{"formula": "hexagonal MnInO3", "sg": "P6_3cm", "xc": "DFT-r2SCAN", "Weiss temperature [K]": -351}
{"formula": "tetragonal CaCo2Ga2", "sg": "I4/mmm", "xc": "DFT-r2SCAN", "Ca 3d projected DOS at the Fermi level (states/eV per Ca atom)": 0.12, "Co 3d projected DOS at the Fermi level (states/eV per Co atom)": 0.30, "Ga 4s projected DOS at the Fermi level (states/eV per Ga atom)": 0.004, "Ga 4p projected DOS at the Fermi level (states/eV per Ga atom)": 0.23}